DFT results

Co3Au3Sn2 [P-6m2] was studied in PBEsol, where its unit-cell parameter a equals 5.795 Å, its unit-cell parameter c equals 4.289 Å, its D_calc equals 13.38 g/cc, its average nearest-neighbour interatomic distance equals 2.700 Å, its min. Sn–1NN distance equals 2.660 Å and its distance from Sn to its farthest first-shell neighbor equals 2.899 Å.